Simulation summary

1. Ru(0001)-p(2×2)-O (θ = 1/4, hcp sites), surface Ru atom (bonded to 9 Ru, and to O of the adsorbate; 1.2 Å below the adsorbate-free surface's top heavy atom) beside intact adsorbed acetone, 0.99 nm⁻² coverage: r2SCAN+rVV10 lower end of the Ru–Ru bond-length range 2.58 Å, d_max(Ru–Ru) 2.73 Å, d(Ru–O_ads) 2.11 Å
2. a 4-atom Bi cluster on Si(111), with one H on each top Si atom, lowest form found, unreacted with the surface: r2SCAN+rVV10 (remark: this method missed its lab check; rests on an intact structure that is metastable against reacting with the surface) energy released per atom when isolated adatoms aggregate into the cluster (positive if exothermic) 1.89 eV, binding energy of one atom to the rest of the adsorbed cluster, relative to an isolated adatom (positive if bound) 3.27 eV
3. a-InGaZnO4 at a low density of 4.75 g/cm³, Zn atom (bonded to 4 O; 2.98 Å from the defect) at an O vacancy holding two H (charge +2; as one H on metal and a hydroxyl; the missing O was bonded to 2 In and 1 Zn; nearest metals In at 2.0 Å, Zn at 2.5 Å, Zn at 2.8 Å, Zn at 3.7 Å and Ga at 4.0 Å): HSE06 on r2SCAN geometries (remark: such values missed their lab check; a learned potential made the glass; includes a lasting rearrangement of the glass) ⁶⁷Zn NQCC (C_Q) 20.4 MHz
4. gas-phase protolysis Rh(acac)3 + CH3OH → Rh(CH3O)(acac)2 + Hacac, Hacac: acetylacetone (enol), acac: acetylacetonate: transition-state theory with Eckart tunneling on ωB97M-V//ωB97X-D3(BJ) (remark: this method missed its lab check on rates; in ωB97M-V at 300 °C it's limited by the products' separation, so only an upper bound; a second search found a slower path, over a saddle) base-10 logarithm of the high-pressure-limit probability of reaction per collision at 100 °C -18.6, base-10 logarithm of the high-pressure-limit probability of reaction per collision at 200 °C -14.1, base-10 logarithm of the high-pressure-limit probability of reaction per collision at 300 °C -11.5, base-10 logarithm of the high-pressure-limit probability of reaction per collision at 400 °C -10.2
5. surface reaction Al(CH3CH(CH2)CH3)2F(ads) → Al(CH3CH(CH2)CH3)2(ads) + F(ads) on CoAl(110) with mixed Al/Co termination: harmonic transition-state theory on RPBE//rev-vdW-DF2 (remark: only an estimate, as no saddle converged) 200 °C forward rate constant, log10(k/s⁻¹) 7.3, 300 °C forward rate constant, log10(k/s⁻¹) 8.4, 400 °C forward rate constant, log10(k/s⁻¹) 9.1, log10 of the site-normalized backward rate constant in s⁻¹ at unit coverages, 300 °C 12.2, common logarithm of the reaction probability per molecule striking the surface from the gas at 300 °C -9.8
6. substitutional S at a top-layer Al site of the Al/Ir-terminated IrAl(110) surface, S displaced from the lattice site after relaxation: rev-vdW-DF2 Δz of S from the topmost clean-surface atoms (positive outward) 0.91 Å, S offset from the lattice site 1.38 Å, shortest d(S–Al) 2.35 Å, shortest d(S–Ir) 2.41 Å, Bader charge of the sulfur atom -0.64 e, maximal displacement magnitude among host atoms 0.20 Å
7. alpha-tin monoxide [P4/nmm, no. 129], boron interstitial defect (B_i), dopant-favourable growth limit, μ_B − μ_B(elemental) = -2.13 eV: r2SCAN+rVV10 with HSE06 band edges (remark: an unsure finite-size correction; a lower state may be missing; the defect may not keep this charge in a larger cell; not checked against measurements) E_f(q = +3, E_F = E_VBM) 4.12 eV
8. amorphous In-Ga-Zn-O (In:Ga:Zn = 3:1:2), Zn atom (bonded to 5 O at 1.89 to 2.40 Å), undefected host, quenched structure no. 2: HSE06 on r2SCAN geometries (remark: such values missed their lab check; a learned potential made the glass) ⁶⁷Zn NQCC (C_Q) -28.2 MHz
9. rutile GeO2 [P42/mnm], interstitial P: HSE06 nearest-neighbour distance d_NN of P (neighbour: O), charge +5 1.52 Å, nearest-neighbour distance d_NN of P (neighbour: O), charge +3 1.58 Å
10. bare (100) face of TiN, C atom (in C2F3O2; bonded to 3 F and C) of reacted CF3COOH (split into C2F3O2 (on Ti) and H (on N)), 0.86 nm⁻² coverage: r2SCAN on r2SCAN+rVV10 geometries (remark: other products may be lower; a charge-transfer final state, so the main line may lie higher) C Bader charge (core-hole state, incl. hole charge) 0.81 e, increase in the adsorbate's Bader electron population with the core hole (an overestimate of the charge transfer) 0.83
11. cyclo[CCHCHCHCHCH](ads) → cyclo[CCCHCHCHCH](ads) + H(ads) over Si-terminated Mo3Si (110): optB88-vdW//rev-vdW-DF2 (remark: not checked against measurements) energy of reaction with all species adsorbed separately 0.41 eV
12. gallium oxide [C2/m, no. 12], isostructural with β-Ga2O3, a > c > b, 104° between a and c, [010] tensile strain under uniaxial stress conditions: r2SCAN smallest Christoffel matrix eigenvalue ρv² over all directions at 5% tensile strain 33.8 GPa, smallest Christoffel matrix eigenvalue ρv² over all directions at 7.5% tensile strain 16.1 GPa